Computed values

We ran DFT-r2SCAN on orthorhombic CoPd₂ in Immm and found that its d ln M/d ln V is -0.04 and its bulk modulus B is 173 GPa.
We ran DFT-r2SCAN on tetragonal Mg₂TiSn in P4/mmm and found that its d ln M/d ln V is 0.85 and its bulk modulus B is 67.0 GPa.
We ran DFT-r2SCAN on monoclinic CrRh₃As₄ in Pm and found that its d ln M/d ln V is 2.00 and its bulk modulus B is 141 GPa.
When trigonal ScZr₃Zn₈ in P3m1 is calculated with DFT-r2SCAN, the d ln M/d ln V is 0.48 and the bulk modulus B is 106 GPa.